Calculated properties

We ran r²SCAN+rVV10 on Cu2CdGeS4 (Pc) and found that its formation energy from the elements is -0.51 eV per atom.
We ran the study of doping limits (r²SCAN, against HSE06's band edges) on HoInGe2O7 (C2) and found that its n-type dopability limit below the conduction-band minimum (CBM) is 0.12 eV and its p-type pinning energy relative to the VBM is 1.56 eV.
We ran r2SCAN on BaFe3As3 (P21/m) and found that its atomic volume is 20.8 Å³ per atom.
We ran r²SCANh on Ca16GaGe15O48 (P-1) and found that its mass per unit volume is 5.17 g cm⁻³ and its E_compound − E_competing phases is 86 meV atom⁻¹.
We ran r2SCAN on Ag2InGaS4 (I-42m) and found that its atomic volume is 23.0 Å³ per atom.
We ran the study of a defect (r²SCAN, against HSE06's band edges, with one trapped carrier's self-interaction removed) on interstitial Ca (Ca_i) in gamma-magnesium orthogermanate and found that its defect formation enthalpy at mid-gap E_F under the growth conditions most favourable to the defect is 5.51 eV and its ΔE_f of the interstitial (E_F at mid-gap, μ of the pure element) is 1.78 eV.
When Zr5Al3N (P63/mcm) is calculated with r2SCAN, the B_0 is 120 GPa.
We ran r²SCAN, without spin-orbit coupling, over all directions on Ga2GeS (I-42d) and found that its electron effective mass m* is 0.09 mₑ.
We ran r2SCAN on Ba2Mg12Zn7 (P-6) and found that its formation energy from the elements is -0.11 eV per atom.
When AgCuIn2Sn2S8 (Imm2) is calculated with r²SCAN+rVV10, the B_0 is 78 GPa.
When the (20-1) Bi2TeSe6 surface (C2/m) is calculated with r²SCAN+D4, the γ_surf is 0.17 J m-2.
We ran r2SCAN on Nb6OsPd (I4/mmm) and found that its atomic volume is 16.9 Å³ per atom.
We ran r²SCAN+U+rVV10 on CrTiBr6 (P-31c) and found that its formation energy from the elements is -1.21 eV per atom.
When rubidium tetratitanate (Rb2Ti4O9) (C2/m) is calculated with HSE06, the calculated direct band gap is 4.87 eV and the calculated E_g (with SOC) is 4.79 eV.
When the (100) cubic double perovskite barium zinc tungstate surface is calculated with r2SCAN, the γ_surf is 1.16 J m-2.
We ran r2SCAN on a dilute Cu solute in Ti5N2 (C2/c) and found that its solution energy of Cu is 1.84 eV, its Cu solution enthalpy at saturation is 2.19 eV, its misfit volume of Cu is 12.1 Å3 and its enthalpy of solution at saturation relative to that from the pure element is 0.35 eV.